Compound & Space group & Case & Method & Result \\
\hline
PbSn$_3$Si$_4$C$_5$Ge$_3$ & Pm, monoclinic & - & DFT-PBEsol & D(E) averaged from about 0.4 eV below to about 0.4 eV above E$_F$ 0.194 states/eV per atom; ΔH$_{mix}$ relative to Sn$_4$Si$_4$C$_5$Ge$_3$ (Pm) and Pb$_4$Si$_4$C$_5$Ge$_3$ (Pm) -20.60 meV per atom \\
K$_2$Mg$_5$Sn$_3$ intermetallic & I4/mmm, tetragonal & - & vdW-DF2 & D(E) averaged from about 0.4 eV below to about 0.4 eV above E$_F$ 0.311 states/eV per atom \\
Ta$_2$MoWSe$_8$ (tantalum molybdenum tungsten selenide) & Imm2, orthorhombic & Sb$_{\mathrm{Se}}$ (site 2 of 4), x_Sb = 12.5% & r2SCAN+rVV10 & D(E) averaged from about 0.4 eV below to about 0.4 eV above E$_F$ 0.318 states/eV per atom \\
PdPtGeSi & Pmn2$_1$, orthorhombic & - & DFT-PBEsol & D(E) averaged from about 0.4 eV below to about 0.4 eV above E$_F$ 0.266 states/eV per atom \\
AlMoB MAB phase & Cmcm, orthorhombic & - & DFT (LDA) & D(E) averaged from about 0.4 eV below to about 0.4 eV above E$_F$ 0.231 states/eV per atom \\
W3GeSi5 & Fmm2 & Mo substituting for W (next to 1 Ge and 9 Si), 1 in 9 & DFT-PBE & D(E) averaged from about 0.4 eV below to about 0.4 eV above E$_F$ 0.142 states/eV per atom \\
La$_2$Zn$_{17}$ intermetallic & R$\bar{3}$m, rhombohedral & - & DFT-PBEsol & D(E) averaged from about 0.4 eV below to about 0.4 eV above E$_F$ 0.271 states/eV per atom \\
ZrNb$_3$B$_8$ (zirconium niobium boride) & P6/mmm, hexagonal & - & DFT-PBEsol & D(E) averaged from about 0.4 eV below to about 0.4 eV above E$_F$ 0.292 states/eV per atom \\
Cu$_4$Zr$_3$Pd intermetallic & Im$\bar{3}$m, cubic & - & DFT-PBE & D(E) averaged from about 0.4 eV below to about 0.4 eV above E$_F$ 0.889 states/eV per atom \\
MoSi$_2$C$_3$ & P3m1, trigonal & Sb$_{\mathrm{Si}}$ (site 1 of 2), x_Sb = 12.5% & DFT-PBEsol & D(E) averaged from about 0.4 eV below to about 0.4 eV above E$_F$ 0.382 states/eV per atom \\
ZrTi$_2$ intermetallic & P6/mmm, hexagonal & - & DFT-PBE & D(E) averaged from about 0.4 eV below to about 0.4 eV above E$_F$ 1.117 states/eV per atom \\
Zr$_4$HfCN$_4$ & R3m, rhombohedral & P$_{\mathrm{N}}$ (site 4 of 4), x_P = 8.33% & DFT-PBEsol & D(E) averaged from about 0.4 eV below to about 0.4 eV above E$_F$ 0.299 states/eV per atom \\
antiperovskite InSc$_3$C & Pm$\bar{3}$m, cubic & - & DFT (LDA) & D(E) averaged from about 0.4 eV below to about 0.4 eV above E$_F$ 0.305 states/eV per atom \\
TaN & P63/mmc & neutral Ta vacancy, 36-atom cell & SCAN & D(E) averaged from about 0.4 eV below to about 0.4 eV above E$_F$ 0.208 states/eV per atom \\
Ti$_2$RuAl$_3$ intermetallic & I$\bar{4}$m2, tetragonal & - & MS2 & D(E) averaged from about 0.4 eV below to about 0.4 eV above E$_F$ 0.506 states/eV per atom \\
Ag3Cu2In & P-6m2 & Pd substituting for Ag (next to 12 Ag), 1 in 12 & DFT-r2SCAN & D(E) averaged from about 0.4 eV below to about 0.4 eV above E$_F$ 0.266 states/eV per atom \\